Simulation summary

Q: What does DFT-r2SCAN give for trigonal Hg3Zn5S6Te2 (P3m1) (+0.5% uniaxial strain along [0001])?
A: The mean transverse normal strain is -0.146 %.

Q: What does DFT-r2SCAN give for tetragonal Cu2ScIn5P4S4 (I-42m)?
A: The average electron effective mass is 0.21 m0.